Crystal  Symmetry  Method  Remark  Net magnetic moment [μB/atom]
Be3Bi2P4  C2/m  r2SCAN+rVV10  -  0.00
Mn3RuGaSb5  P3m1  r2SCAN+rVV10  -  0.00
Nb4Mo2AlBi  Pmmm  r2SCAN meta-GGA  -  0.00
Mg2Sc2O5  Cmcm  r2SCAN meta-GGA  -  0.00
TaNb2Se5  R3m  r2SCAN+rVV10  the magnetic order is undecided  0.00
L10 NiCu  -  r2SCAN meta-GGA  -  0.18
Cu2TiO3(SeO3)  P-1  r2SCAN+rVV10  the magnetic order is undecided  0.20
Ca4Ga5As  Immm  r2SCAN meta-GGA  -  0.00
HfV2O5  Cmcm  r2SCAN+U+rVV10  -  0.00
CoSnF7  P21  r2SCAN+U+rVV10  -  0.00
CoAlCrBSe6  P-3  r2SCAN+rVV10  the magnetic order is undecided  0.30
ZrO2  P4/nmm  r2SCAN meta-GGA  -  0.00
β-strontium cyanamide  -  r2SCAN meta-GGA  -  0.00
Mg15Ni7Al8O15  P4/mmm  DFT (PBEsol)  -  0.00
ZnSiO3 (zinc metasilicate)  Cm  r2SCAN meta-GGA  -  0.00
Co6AlSi  P4/mmm  r2SCAN meta-GGA  -  1.13
Ru2Ag3As5  P21/c  r2SCAN+rVV10  -  0.00
Mo3Al4B2  C2/m  r2SCAN meta-GGA  the magnetic order is undecided  0.03
CaFe4As12  Im-3  r2SCAN meta-GGA  -  0.00
Sc3AsO6  Pbca  r2SCAN+rVV10  -  0.00
WSb2Se5  P63/mmc  r2SCAN+rVV10  -  0.00
HgSc2S4  Fd-3m  r2SCAN meta-GGA  -  0.00
HfC2O5  P1  r2SCAN+rVV10  -  0.00
Mg9CoPd2Au6  P-31m  r2SCAN meta-GGA  -  0.10